| formula | space group | method | result |
|---|---|---|---|
| Ir2Ca2AsP | P21, No. 4 | DFT-r2SCAN | magnetic moment per atom 0.00 μB/atom |
| EuSr3O4 | Pm-3m, No. 221 | DFT-r2SCAN | ΔEf -2.97 eV/atom |